Task: estimate the r2SCAN+rVV10 result for the reaction Ti-O + H2O → Ti-OH + H-O of one molecule with one Ti-O bond in non-crystalline TiO2 (at one 1.92 Å bond picked as typical, with the attacked Ti bonded to 6 O, and the leaving O to 3 Ti at angles of 97° and 155° to the bond) (remark: barely checked against measurements; a learned potential made the glass; other bonds change too; probably about 0.2 eV too low, to judge by coupled cluster on molecules; the search is unsure in glasses with a metal; the attacked bond doesn't fully break; a higher saddle may lie on the way).
Answer: relative TS energy ΔE_TS (w.r.t. the gas-phase reactant and guest-free glass) 0.93 eV and activation barrier ΔE‡ referenced to the molecule's most stable precursor state at the bond 0.61 eV

Q: What does optB88-vdW//r2SCAN+rVV10 give for the reaction Hf(OtBu)4 → C16H35HfO4* + H* (by C-H scission; Hf(OtBu)4 = tetrakis(tert-butoxo)hafnium) at a full inhibitor layer of (dimethylamino)trimethylsilane (bound by SiMe3(NMe2) → SiC5H14N* + ½ H2; 1.9 per nm²) on clean Ru(0001) surface (1.57 nm² cell) (remark: not checked against measurements; an unconfirmed saddle; the inhibitors move aside, over an unknown barrier)?
A: The transition-state energy referenced to the reactants at infinite separation is 0.28 eV, the ΔE‡ (from the adsorbed state) is 1.07 eV and the ΔE_TS, inhibited minus uninhibited surface, each at its best site is 2.00 eV.

Q: What does HSE06-D3(BJ)//r2SCAN+rVV10 give for the reaction O-H* + Hf(MeCp)2Me(OMe) → O-Hf(MeCp)2(OMe)* + CH4 (Hf(MeCp)2Me(OMe) = methoxo(methyl)bis(methylcyclopentadienyl)hafnium) at a full inhibitor layer of bis(dimethylamino)dimethylsilane (bound by SiMe2(NMe2)2 + H* → SiC4H12N* + C2H7N; 1.7 per nm²), less one molecule per cell, on amorphous HfO2 with 6.7 OH/nm² (1.19 nm² cell) (remark: not checked against measurements; a spectator ligand has slipped on or left its metal; one patch of a glass that a learned potential made)?
A: The transition-state energy referenced to the reactants at infinite separation is 0.07 eV, the ΔE‡ (from the adsorbed state) is 1.73 eV, the ΔE_TS, inhibited minus uninhibited surface, each at its best site is 0.73 eV, the reaction energy to the adsorbed products, relative to the separated reactants is -2.28 eV and the ΔE, separated reactants → separated products is -2.03 eV.

Q: What does optB88-vdW//r2SCAN+rVV10 give for the reaction N-H* + Ru(tmm)(CO)3 → N-Ru(CO)3(tmm·H)* (Ru(tmm)(CO)3 = tricarbonyl(trimethylenemethane)ruthenium) at a full inhibitor layer of acetylacetone (enol) (bound by Hacac + NH2* → C5H7O2* + NH3; 3.4 per nm²), less one molecule per cell, on amorphous Si3N4 with 4.3 NH2 and 4.3 NH per 100 Å² of surface (1.16 nm² cell) (remark: not checked against measurements; its edge-sharing tetrahedra may be unusually reactive; one patch of a glass that a learned potential made; the slab has a lower form)?
A: The transition-state energy referenced to the reactants at infinite separation is 1.87 eV, the ΔE‡ (from the adsorbed state) is 2.77 eV and the ΔE_TS, inhibited minus uninhibited surface, each at its best site is 1.73 eV.

Q: What does r2SCAN+rVV10 give for the reaction RuCp2 → C10H9Ru* + H* (by C-H scission; RuCp2 = bis(cyclopentadienyl)ruthenium) at a full inhibitor layer of butylphosphonic acid (bound by BuPO3H2 → PC4H10O3* + ½ H2; 5.4 per nm²) on clean Cu(111) surface (1.48 nm² cell) (remark: not checked against measurements; a surface atom is drawn up, over an unknown barrier; an inhibitor lifts off the surface, over an unknown barrier; from a constrained structure, not a true saddle; includes a rearrangement of the surface; the inhibitors move aside, over an unknown barrier)?
A: The transition-state energy referenced to the reactants at infinite separation is 3.94 eV, the ΔE‡ (from the adsorbed state) is 4.39 eV and the ΔE_TS, inhibited minus uninhibited surface, each at its best site is 3.72 eV.

Q: What does optB88-vdW//r2SCAN+rVV10 give for the reaction O-[C3H9Si]* + SiH2(NEt2)2 → O-SiH2(NEt2)* + [C3H9Si]NEt2 (SiH2(NEt2)2 = bis(diethylamino)silane) at a full inhibitor layer of (dimethylamino)trimethylsilane (bound by SiMe3(NMe2) + H* → SiC3H9* + C2H7N; 2.8 per nm²), less one molecule per cell, on amorphous SiO2 with 4.1 OH/nm² (1.45 nm² cell) (remark: not checked against measurements; from a constrained structure, not a true saddle; one patch of a glass that a learned potential made; the slab has a lower form)?
A: The transition-state energy referenced to the reactants at infinite separation is 1.22 eV and the ΔE‡ (from the adsorbed state) is 2.23 eV.

Task: estimate the rev-vdW-DF2//r2SCAN+rVV10 result for the reaction [C6H5N]H* + Ru(EtCp)2 → [C6H5N]Ru(EtCp)* + EtCpH (Ru(EtCp)2 = bis(ethylcyclopentadienyl)ruthenium) at a full inhibitor layer of aniline (bound by aniline + OH* → C6H6N* + H2O; 2.3 per nm²), less one molecule per cell, on hydroxylated monoclinic ZrO2(-111), with 4.5 bridging OH per nm² (1.33 nm² cell) (remark: not checked against measurements).
Answer: transition-state energy referenced to the reactants at infinite separation 1.89 eV, ΔE‡ (from the adsorbed state) 2.93 eV, reaction energy to the adsorbed products, relative to the separated reactants 1.31 eV and ΔE, separated reactants → separated products 0.98 eV

Q: What does rev-vdW-DF2//r2SCAN+rVV10 give for the reaction MoO2Cl2 → MoO2Cl* + Cl* at a full inhibitor layer of pyridine (bound by pyridine → C5H4N* + ½ H2; 4.7 per nm²) on clean W(110) surface (1.48 nm² cell) (remark: not checked against measurements; the inhibitors move aside, over an unknown barrier; the top may be a constrained point on the way into the layer)?
A: The transition-state energy referenced to the reactants at infinite separation is 0.33 eV.